DFT results

Crystal  Space group  Functional  ΔE relative to P-1 [meV/atom]
orthorhombic Al2SiO5  #63  SevenNet-l3i5 (machine-learned potential)  91.54